{"formula": "Si vacancy with added H near the interface of nitrided SiO2 on 4H-SiC(11-20)", "case": "2.2 Å into the 4H-SiC from interface 1", "xc": "TASK", "remark": "one site in one model; the passivant doesn't stay bonded at the defect; the defect moves or rebonds away from this site; includes a wider rearrangement of the stack; its depth differs with its charge; a broken-symmetry spin state; the same calculation in HSE06 missed its lab check", "(+2/0) charge transition level above the VBM of 4H-SiC [eV]": 0.29}
{"formula": "titanium trialuminide (TiAl3)", "sg": "I4/mmm", "case": "vacancy-assisted Ir migration, starting from Ir on Al's site and a vacancy of Al, whose lowest pair has Ir moved to Ti's site", "xc": "optB86b-vdW on r2SCAN geometries", "remark": "not checked against measurements; the host rearranges differently round the pair and the lone vacancy", "Eb(solute–vacancy), with Eb > 0 for attraction [eV]": 0.41}
{"formula": "clean Cu2O(111)", "case": "C atom (in C3H9Si; bonded to 3 H and Si; one of 2 alike) of reacted SiMe3Cl (split into C3H9Si (on Cu and O) and Cl (on Cu)), coverage 0.81 per nm²", "xc": "HSE06 ΔSCF on r2SCAN+rVV10 geometries", "remark": "not checked against measurements; another termination may be more stable; the surface is metastable, as it has a lower form; includes a rearrangement of the slab; other products may be lower", "C 1s binding energy shift relative to C bonded to 3 H and one Si in gas-phase SiMe3Cl [eV]": -0.99}
{"formula": "rhodium silicide (RhSi)", "sg": "Pnma", "case": "interstitial Pt atom (Pt_i)", "xc": "DFT (r2SCAN)", "remark": "not checked against measurements; it pushes an atom of Rh off its site", "E_sol(Pt) vs. bulk Pt [eV]": 2.69}
{"formula": "cluster of 5 Zn atoms on the bare GaN(10-10) surface", "case": "lowest form found, unreacted with the surface", "xc": "r2SCAN+rVV10", "remark": "this method missed its lab check", "island binding energy per atom with respect to well-separated adatoms (> 0 if bound) [eV]": 0.26, "energy to remove one atom from the cluster as an isolated adatom [eV]": 0.70, "formation energy per metal atom (reference: bulk metal) [eV]": 0.23, "cohesive energy per atom of the adsorbed cluster, including its bonding to the surface, vs. free atoms (positive = bound) [eV]": 1.46, "energy to split into supported clusters of 3 and 2 atoms [eV]": 1.21}
{"formula": "zircon-type hafnium silicate", "case": "P replacing Si adjacent to a Si-on-Hf antisite defect (PSi–SiHf), charge 0, spin 1/2, about C1 symmetry, nucleus: O with 1 Si at 1.59 Å and 1 Hf at 2.09 Å, 2.69 Å from the atom with the most spin", "xc": "r2SCAN on HSE06 geometries", "eQV_zz/h at the ¹⁷O nucleus [MHz]": -2.49, "net spin within the atom's Voronoi cell [electrons]": 0.049}
{"formula": "Zn/Zr co-doped rocksalt Al0.75Sc0.25N with 8.33% Zn and 8.33% Zr on the cation sites", "case": "stress-free, one quasi-random Al28Sc12Zr4Zn4N48 cell", "xc": "DFT (PBEsol)", "remark": "the same calculation in r2SCAN+rVV10 missed its lab check", "relative energy with respect to the wurtzite phase [meV per formula unit]": 39.8}
{"formula": "α-cristobalite SiO2(101) with 4.9 single silanols per nm²", "case": "band of the bend of OH bonded to Si (one mode per cell) at the reacting site after the step O-H* + Ir(EtCp)(cod) → O-Ir(cod)* + EtCpH (cod = 1,5-cyclooctadiene), 1.6 nm² cell", "xc": "DFT (PBEsol)", "remark": "such values missed their lab check in r2SCAN+rVV10; another conformer than in r2SCAN+rVV10; the product may have lower forms", "harmonic frequency [cm^-1]": 1070}
{"formula": "the gas-phase oxidative addition WCp2 + N2H4 → W(NH2)2Cp2", "xc": "ωB97M-V//ωB97X-D3(BJ)", "remark": "this method missed its lab check on transition metals' reaction enthalpies; strong spin-orbit coupling is left out", "ΔrH(298 K) [kJ/mol]": -240.2, "ΔGr at 1 bar and 100 °C [kJ/mol]": -171.5, "ΔGr at 1 bar and 200 °C [kJ/mol]": -154.0, "ΔGr at 1 bar and 300 °C [kJ/mol]": -137.0, "ΔGr at 1 bar and 400 °C [kJ/mol]": -120.4}
{"formula": "amorphous Ga-Zn-O with Ga:Zn = 5:1", "case": "O atom (bonded to 2 Ga and 1 Zn; 3.08 Å from the defect) at interstitial H (charge -1; as H on metal; nearest metals Ga at 1.5 Å, Zn at 2.0 Å, Ga at 3.0 Å, Ga at 3.3 Å and Ga at 3.3 Å)", "xc": "DFT (r2SCAN)", "remark": "not checked against measurements; a learned potential made the glass; usually not the lowest form at this charge; includes a lasting rearrangement of the glass; without the cell's charged background, about 0.2 eV higher per unit of positive charge; with the core hole its sign may differ", "initial-state ΔBE(O 1s) vs. the O mean in the defect-free film [eV]": -0.31, "initial-state O 1s core-level shift (CLS) from the same atom's binding energy in the pristine structure [eV]": 0.20}
{"formula": "interstitial oxygen near the interface between amorphous ZrO2 and the underlying amorphous Al2O3", "case": "5.3 Å into the amorphous ZrO2 from interface 1, bonded to 3 Zr at charge +2, bonded to 3 Zr at charge -2", "xc": "hybrid DFT (HSE06)", "remark": "one site in one model; its depth differs with its charge", "net magnetic moment (spin only) in charge state +1 [μB]": 1, "length of the shortest bond formed by the O atom, with O, in the +1 charge state [angstrom]": 1.312, "IAO atomic charge of O for the defect in charge state +1 [e]": -0.12, "peak single-atom spin from Hirshfeld population analysis, on O, in the +1 charge state [μB]": 0.63}
{"formula": "low-density amorphous InGaZnO4 (5.53 g/cm³)", "case": "In atom (neighbours O at 2.08, 2.13, 2.14, 2.41 and 2.58 Å; nearest metal Ga at 3.10 Å; 1.93 Å from the defect) with the most spin in its sphere at an O vacancy with one H 3.2 Å away (charge 0; as H on metal; the missing O was bonded to 3 In and 1 Ga; the metals nearest to the vacant site are In at 1.9 Å, Zn at 2.1 Å, In at 2.3 Å, Ga at 3.0 Å and Ga at 3.5 Å)", "xc": "HSE06 on r2SCAN geometries", "remark": "a learned potential made the glass; this form is never the stable one in HSE06", "s-projected atomic spin population (PAW sphere) [electrons]": 0.147, "p-electron spin moment of the atom within its PAW sphere [electrons]": 0.064, "local d spin magnetization in the PAW sphere [electrons]": 0.005}
{"formula": "H2 adsorbed on Ru/Si-terminated CsCl-type RuSi(110) precovered with 14.4 Si per nm²", "case": "0.97 nm² cell", "xc": "r2SCAN+rVV10//rev-vdW-DF2", "remark": "the same calculation in rev-vdW-DF2 missed its lab check on clean surfaces", "adsorbate binding energy (negative = attractive) [eV]": -0.05}
{"formula": "product complex of the gas-phase protolysis Ni(CH2CHCH2)Cp + H2O2 → Ni(OOH)Cp + CH3CHCH2", "case": "singlet", "xc": "ωB97X-D3(BJ)", "molar entropy at 298 K and 1 bar referenced to the isolated reactants [J/(mol K)]": -156.6, "Hirshfeld fragment charge (first reactant) [e]": 0.22}
{"formula": "TaN", "sg": "P-6m2", "case": "Br migration by the interstitial mechanism, at rest Br takes a site of N and pushes that atom out, in the fastest direction, along [001], under 1 bar of Br2, as if the solution stayed dilute and no compound formed", "xc": "r2SCAN + harmonic transition-state theory", "remark": "not checked against measurements; the small cell strains the interstitial, raising its energy; the small cell strains the saddle, raising its energy; a lower path may have been missed; reaching this path from the most stable site may cost more", "log10 permeability in atoms/(m·s) at 100 °C": -215.3, "log10 permeability in atoms/(m·s) at 400 °C": -111.6, "log10 permeability in atoms/(m·s) at 800 °C": -63.6}
{"formula": "the reaction CH3N* → CH2N* + H* on Al-terminated Ni2Al3(10-11)", "xc": "harmonic transition-state theory on optB88-vdW//rev-vdW-DF2", "remark": "the same calculation in rev-vdW-DF2 missed its lab check on barriers", "log10(kf/s⁻¹) at 200 °C": 5.8, "log10(kf/s⁻¹) at 300 °C": 7.0, "log10(kf/s⁻¹) at 400 °C": 7.9, "log₁₀(k_−1/s⁻¹), reverse step, per site with θ = 1 for each reacting adsorbate, T = 300 °C": 5.9}
{"formula": "stibnite antimony trisulfide", "case": "Ge replacing S (GeS), on the 4c site with 3 Sb neighbours at a mean 2.75 Å", "xc": "hybrid DFT (HSE06)", "nearest-neighbour Ge–S distance, charge state +4 [angstrom]": 2.35, "off-center displacement of Ge (charge state +4) [angstrom]": 1.76, "nearest-neighbour Ge–S distance, charge state +2 [angstrom]": 2.28, "off-center displacement of Ge (charge state +2) [angstrom]": 1.92, "nearest-neighbour Ge–S distance, charge state 0 [angstrom]": 2.41, "off-center displacement of Ge (charge state 0) [angstrom]": 0.61}
{"formula": "magnesium oxide (MgO)", "sg": "Fm-3m", "case": "PKA on the O sublattice, bonded to 6 Mg, 184-atom cell at 0 K, kicked along [0.63 1 -0.58], 40° from pointing at a bonded neighbour, on a line that passes 0.9 Å from the Mg atom 3.5 Å ahead, one trajectory after a recoil of 81 eV", "xc": "r2SCAN molecular dynamics", "time of maximum E_pot [fs]": 66.7, "distance of the primary knock-on atom (PKA) from its initial position when the potential energy is highest [angstrom]": 5.75, "d_min(Mg–Mg) reached in the cell [angstrom]": 1.32, "closest approach between any magnesium atom and any oxygen atom in the cell [angstrom]": 1.05, "d_min(O–O) reached in the cell [angstrom]": 1.25}
{"formula": "AlN(0001), with OH on three in four of the top Al atoms and H2O on the rest", "case": "surface O atom (bonded to Al, and to Si of the adsorbate; level with the adsorbate-free surface's top heavy atom) beside intact adsorbed SiH2Cl2, coverage 1.00 per nm²", "xc": "r2SCAN+rVV10", "remark": "the slab has an unscreened polarization field; the surface is metastable, as it has a lower form; at best metastable, as a reacted form is lower; a bond of the surface opens", "r(O-Al) [angstrom]": 1.73, "O(surface)-Si(adsorbate) bond distance [angstrom]": 1.63}
{"formula": "gas-phase ligand exchange Ni(acac)2 + HCOOH → Ni(HCOO)(acac) + acacH", "case": "Hacac: acetylacetone (enol), acac: acetylacetonate", "xc": "ωB97M-V//ωB97X-D3(BJ) (ωB97X-V for some structures)", "Eckart tunneling coefficient of the highest-lying transition state at 100 °C": 1, "Eckart tunneling coefficient of the highest-lying transition state at 200 °C": 1, "Eckart tunneling coefficient of the highest-lying transition state at 300 °C": 1, "Eckart tunneling coefficient of the highest-lying transition state at 400 °C": 1}
{"formula": "Ta2N", "sg": "P-31m", "case": "interstitial Ar, most stable site, Ar next to 6 Ta and 6 N, host Ta displaced off the lattice sites, Ar taken from Ar gas", "xc": "DFT (r2SCAN)", "remark": "not checked against measurements; the lowest interstitial has a host atom off its site, which may take a high barrier to reach; in the undisturbed crystal it would dissolve less, bind to vacancies more strongly and perhaps move faster", "heat of solution without zero-point correction [eV]": 11.81, "dissolution energy including zero-point vibrational energy [eV]": 11.86}
{"formula": "SiH4 adsorbed on silicon-terminated Mo3Si(110) after deposition of 8.9 at./nm² of silicon", "case": "1.35 nm² cell", "xc": "rev-vdW-DF2", "silicon–hydrogen bond length in the adsorbate [angstrom]": 1.49}
{"formula": "rutile germanium dioxide", "case": "vanadium replacing Ge", "xc": "DFT (r2SCAN)", "number of unpaired electrons (q = +1)": 0.0, "number of unpaired electrons (q = 0)": 1, "number of unpaired electrons (q = -1)": 2, "μ_V in the PAW sphere at defect charge state q = 0 [μB]": 1.00, "μ_V in the PAW sphere at defect charge state q = -1 [μB]": 1.80}
{"formula": "the first transition state in the aqueous cleavage of the Ge-O bond of Ge(OH)3-OSiH3 (a cluster model of SiGe's oxide) by HF", "case": "no further explicit waters, etchant at 1 mol/L, associative path; at this point: Ge-F forms and H transfer", "xc": "ωB97M-V/SMD//B3LYP-D4", "Ge-O Wiberg bond order (bond to the leaving group)": 0.75, "IAO charge on the central Ge atom [e]": 1.80, "IAO charge on the leaving O [e]": -0.98, "Ge-F WBO (bond being formed)": 0.17}